Computed values

- an isolated pair of neutral Lu and Hg atoms, lowest electronic state found, spin-unrestricted: scalar-relativistic r²SCAN ⟨S²⟩(R = 0.45 Å) 3.76, ⟨S²⟩(R = 0.5 Å) 0.76, ⟨S²⟩(R = 0.6 Å) 0.75, ⟨S²⟩(R = 0.7 Å) 0.76, ⟨S²⟩(R = 0.8 Å) 0.76, ⟨S²⟩(R = 0.9 Å) 0.76
- SiMe2(NMe2)2 adsorbed on bare In0.5Ga0.5As(110), intact molecule, surface coverage 0.69 nm^-2: rev-vdW-DF2//r²SCAN+rVV10 (remark: the same calculation in r2SCAN+rVV10 missed its lab check; the alloy is an ordered stand-in) adsorption energy, defined as E(adsorbate/surface) − E(surface) − E(free adsorbate) -0.94 eV